Computed values

formula & system & theory & remark & result \\
\hline
Zn and Hf co-doped wurtzite GaN (8.33% and 8.33% of cation sites, respectively) & (0001)-oriented film at 0% biaxial strain, single Ga$_{40}$Zn$_{4}$Hf$_{4}$N$_{48}$ special quasirandom structure & DFT (LDA) & the same calculation in r2SCAN+rVV10 missed its lab check & optical permittivity perpendicular to c 6.01; optical permittivity along c 6.26 \\
N(CH$_{3}$)$_{2}$ overlayer on the Al-terminated (110) face of γ-TiAl & surface cell area 1.37 nm² & optB88-vdW//rev-vdW-DF2 & not checked against measurements; the surface itself rearranges; at best metastable in rev-vdW-DF2; may be far too high, as forms that rebuild the surface were set aside & mean formation energy per adsorbate (7.3 per nm², against CH4(g), NH3(g) and H2(g)) 1.95 eV \\
amorphous indium gallium zinc oxide with an atomic ratio of In:Ga:Zn = 5:1:6 & interstitial H (charge 0; as H on metal; nearest metals Zn at 1.6 Å, Zn at 1.8 Å, Zn at 2.4 Å, Zn at 3.2 Å and Zn at 3.3 Å) & LAK on r2SCAN geometries & not checked against measurements; a learned potential made the glass; the structure isn't a minimum in HSE06; this form is never the stable one in HSE06 & standard deviation of the whole ESR pattern from In, Ga and H hyperfine splittings 8.3 mT; standard deviation of the whole ESR pattern from In, Ga and H hyperfine splittings (without the nucleus that adds most) 6.4 mT; participation ratio of the spin (as a share of a cell of about 160 atoms) 0.054 \\
aqueous Si(OSiH3)2(OH)-NHSiH3 & before any attack on the bond shown by the dash & B3LYP-D4/C-PCM & - & Si-N distance (bond to the leaving group) 1.701 Å \\